DFT results

orthorhombic RhScZn (space group #63) by r2SCAN meta-GGA → volume 17 Å³/atom
monoclinic Mn2O8Te3 (space group #15) by r2SCAN meta-GGA → largest atomic moment 4.10 μB, magnetisation 0.00 T, lead of parallel spins over the best other order -21 meV per magnetic atom
CaNi2Si2 (space group I4/mmm), (001) surface, no spin by r2SCAN meta-GGA → surface energy 1.4 J/m2
TiSiO4 (space group F-43m) by r2SCAN meta-GGA → electronic permittivity by r2SCAN 2.46
orthorhombic FeReZr (space group #38) by r2SCAN meta-GGA → bulk modulus 191 GPa
orthorhombic Ba2La2Se5 (space group #64) by r2SCAN meta-GGA → volume 31 Å³/atom
BiNiVO5 (space group P-1), (100) surface by r²SCAN+U → ionization energy 5.9 eV
tetragonal InLa2Ni2 (space group #127), (221) facet, without spin polarization by r2SCAN meta-GGA → surface energy 1.0 J/m2